DFT results

Calculations on Ge2TeS [P21/m] with r2SCAN shifted to the HSE06 gap yield a refractive index at 589 nm for light polarized at 4° to a of 2.22, a 589 nm index of refraction with vibration direction nearly normal to (001) of 4.67 and a refractive index n along [010] at λ = 589 nm of 5.52.
With r2SCAN+rVV10, we obtain for triclinic CuC$_5$N$_2$H$_5$I [P$\bar{1}$] a ΔE$_f$ of -0.06 eV atom⁻¹.
Calculations on monoclinic CsBaTaS$_4$ [P2$_1$/m] with r2SCAN+rVV10 yield an average Bader charge of Cs of 0.84 e, an average Bader charge of Ba of 1.51 e, an average Bader charge of Ta of 2.03 e and an average Bader charge of S of -1.09 e.
Calculations on monoclinic C$_{10}$H$_9$ClN$_2$O$_4$ [P2$_1$] with r2SCAN+rVV10 yield an average Bader charge of C of 0.34 e, an average Bader charge of H of 0.14 e, an average Bader charge of O of -0.85 e, an average Bader charge of N of -0.48 e and an average Bader charge of Cl of -0.29 e.